W substituting for Si at the coincidence interface of tetragonal MoSi2(110) with Ti-terminated TiN(111) (substituting for Si 3.4 Å from the interface plane, one solute atom per 0.71 nm², matched at 4:9 surface cells, rotated by 0.1°, TiN strained by 0.9% and 0.6%) was studied in r²SCAN (remark: not checked against measurements; an idealized interface, with no sites tried inside the TiN), where its solute binding energy relative to a substitutional site in bulk MoSi₂, negative if bound equals -0.81 eV. Ti_Si substitution at the coincidence-site-lattice interface between tetragonal MoSi₂(110) and β-Si₃N₄(0001) (substituting on the most open Si site, one solute atom per 0.53 nm², matched at 3:1 surface cells, rotated by 29.9°, Si₃N₄ strained by 3.1% and 2.8%) was studied in r²SCAN (remark: not checked against measurements; an idealized interface, with no sites tried inside the Si3N4; the solute relaxes over 1 Å off that site), where its solute binding energy relative to a substitutional site in bulk MoSi₂, negative if bound equals -1.62 eV.